Calculated properties

When the (100) facet of Rh2Sn [Pnma] is calculated with r²SCAN+rVV10, the surface energy is 1.97 J/m2. When the (11-21) facet of Lu2UO6 [P321] is calculated with r2SCAN meta-GGA, the surface energy is 1.09 J/m2.